PET-OMAD-S (machine-learned potential) gives Mg4PtAu3Sb4 (P-43m) a bulk modulus B of 80 GPa.